{"compound": "Ti3Bi", "space_group": "P63/mmc", "system": "(0001) biaxial strain, ε = +2%", "method": "r²SCAN", "electronic density of states near the Fermi level (within about 0.2 eV) [states/eV per atom]": 1.496}
{"compound": "Cd3BiNAs2", "space_group": "P-6m2", "method": "r²SCAN", "ΔEf [eV atom⁻¹]": 0.2}
{"compound": "HfTaSiGe", "space_group": "Pm", "method": "MACE-MPA-0 (machine-learned potential)", "ΔEf [eV atom⁻¹]": -0.5}
{"compound": "ordered Ba0.5Sr0.5Hf0.5Zr0.5O3", "space_group": "P2/m", "system": "at 2 GPa", "method": "GGA-PBE", "electron effective mass m* [m_0]": 0.52}